Simulation summary

(010)-oriented AgTaW3 surface (space group Cm), 9.1 Å film by EAM (force field) -> E_surf 1.9 J/m2